1. monoclinic hafnium oxide, silver-on-hafnium substitution, net spin 1 μB at charge 0 and 0 μB at charge -1: HISS (remark: one charge is never the lowest (negative U); such values missed their lab check) Eem for electron capture at q = 0 (vertical, if radiative) 3.37 eV, vertical absorption energy for exciting an electron from the defect at charge -1 to the conduction band 6.36 eV
2. wurtzite GaN [P63mc], vacancy of Ga next to a vacancy of N, net spin 1 μB at charge -1 and 0 μB at charge -2: HISS (remark: such values missed their lab check) Eem for electron capture at q = -1 (vertical, if radiative) 1.06 eV, vertical absorption energy for exciting an electron from the defect at charge -2 to the conduction band 2.50 eV, vertical emission energy for recombination of a valence band hole with the defect in charge state -2 1.56 eV, vertical valence-band-to-defect transition energy, initial charge -1 3.00 eV
3. diamond cubic Si [Fd-3m], B on Si's site next to In on Si's site, net spin 0 μB at charge 0 and 1 μB at charge -1: HSE06 (remark: the spin is unsure; such energies were too low in their lab check) Eem for electron capture at q = 0 (vertical, if radiative) 0.73 eV, vertical absorption energy for exciting an electron from the defect at charge -1 to the conduction band 1.01 eV, vertical emission energy for recombination of a valence band hole with the defect in charge state -1 0.13 eV, vertical valence-band-to-defect transition energy, initial charge 0 0.41 eV
4. beta-silicon nitride, antimony-on-nitrogen substitution, on the N site with 3 Si neighbours at a mean 1.74 Å, net spin 1 μB at charge +3 and 0 μB at charge +2, in a metastable form at charge +2: DD-r2SCAN (remark: it has rearranged away from the named sites; such values missed their lab check) Eem for electron capture at q = +3 (vertical, if radiative) 5.05 eV, vertical absorption energy for exciting an electron from the defect at charge +2 to the conduction band 6.76 eV, vertical emission energy for recombination of a valence band hole with the defect in charge state +2 0.19 eV, vertical valence-band-to-defect transition energy, initial charge +3 1.90 eV
5. α-quartz silica [P3221], platinum-on-silicon substitution, net spin 1 μB at charge +1 and 2 μB at charge 0: DD-r2SCAN (remark: the spin is unsure; such values missed their lab check) Eem for electron capture at q = +1 (vertical, if radiative) 6.49 eV, vertical absorption energy for exciting an electron from the defect at charge 0 to the conduction band 9.12 eV, vertical emission energy for recombination of a valence band hole with the defect in charge state 0 1.47 eV, vertical valence-band-to-defect transition energy, initial charge +1 4.10 eV